Simulation summary

Crystal	Symmetry	System	Functional	Remark	Transition level above valence band (+1/0) [eV]	Transition level below conduction band (+1/0) [eV]
rhombohedral Al4C3	R-3m	N(C) center, Wyckoff site 6c, atomic coordinates 0, 0, 0.22	r2SCAN with HSE06 band edges	further charges may be stable	2.14	0.02